DFT results

EuAm3V4O16 (P-4m2); r²SCAN; mean Bader charge on europium atoms 2.05 e; mean Bader charge on americium atoms 2.27 e; mean Bader charge on vanadium atoms 2.26 e; mean Bader charge on oxygen atoms -1.12 e